DFT results

We ran optB88-vdW on ScSnInC2 [P-4m2, no. 115] and found that its computed bandgap is 0.00 eV.